DFT results

Crystal, Symmetry, System, lab value, Functional, Result
ordered Hf0.5Zr0.5Zn, "P4mm, #99", "(110) slab, slab thickness = 8.7 Å", -, PW91, work function 3.86 eV
anti-CdCl2-type Cs2O, R-3m, "(11-20) surface, 8.2 Å film", Cs2O (R-3m): electron affinity = 0.6 eV, r²SCAN, EA 0.95 eV